Computed values

| Compound | Case | Theory | Remark | Longitudinal in-plane stress along the cell's 4.68 Å side in an equally strained bulk crystal (tension taken as positive) [GPa] | σ_yy of the identically strained bulk (in-plane y ⊥ 4.68 Å lattice vector, tensile > 0) [GPa] | Absolute in-plane shear stress of the equally strained bulk along the 4.68 Å lattice vector [GPa] | Surface stress along the 4.68 Å cell edge (tensile positive) [N/m] | Diagonal component of the surface stress tensor perpendicular to the 4.68 Å lattice vector (tension taken as positive) [N/m] | Shear surface stress along the 4.68 Å cell edge (absolute value) [N/m] |
|---|---|---|---|---|---|---|---|---|---|
| isolated slab of 10 cation layers cleaved from bulk rutile TiO2 (P42/mnm) along the (001) plane | +2% in-plane biaxial strain, unpassivated | r²SCAN+rVV10 | not checked against measurements | 7.26 | 7.26 | 0.17 | 0.44 | 0.43 | 0.01 |